At the HSE06 hybrid DFT level, ZnSc$_2$Hf in P4/mmm (using the MgSc$_2$Hf cell parameters) shows an electronic density of states near the Fermi level (within about 0.2 eV) of 0.643 states/eV per atom and an average v$_F$ of 3.331 10⁵ m/s.
According to r2SCAN-L, BaMgN$_{12}$ in F222 has an atomic volume of 14 Å^3/atom.
At the PET-OMat-S (machine-learned potential) level, Ba$_2$Cu$_2$MnO$_2$Se$_2$ in I4/mmm shows an atomic volume of 19 Å^3/atom.
At the vdW-DF2 level, RuCu$_3$ in Cmmm shows an atomic volume of 14 Å^3/atom.
At the HSE06 hybrid DFT level, SrRhNi in Imma (remark: doubtful: it includes the strain energy of another functional's geometry) shows an E$_{form}$ of -0.1 eV atom⁻¹.
According to HSE06 hybrid DFT, Fe$_4$HfSi$_3$ in P4/mmm has an atomic volume of 11 Å^3/atom.
According to DFT-LDA, PtAg5 in P4/mmm has a calculated band gap of 0.0 eV.
At the r2SCAN meta-GGA level, CaSnAs2 in I-42d shows a density of 4.303 g/cm^3, an average distance from each atom to its closest neighbor of 2.680 angstrom, a unit cell dimension a of 7.012 angstrom, a c lattice constant of 9.691 angstrom and an As-site bond length averaged over the 2 nearest neighbours of 2.593 angstrom.
According to rev-vdW-DF2, TlBr$_2$I in C2/m has an atomic volume of 37 Å^3/atom.
At the HSE06 hybrid DFT level, La$_2$AsBi in R-3m shows an atomic volume of 33 Å^3/atom.
At the DFT (PBEsol) level, Mg$_4$Se$_3$O in P-43m shows a calculated direct band gap of 1.179 eV.
According to HSE06 hybrid DFT, Hf$_2$AlO in P6$_3$/mmc (remark: doubtful: it includes the strain energy of another functional's geometry) has an E$_{form}$ of -1.3 eV atom⁻¹.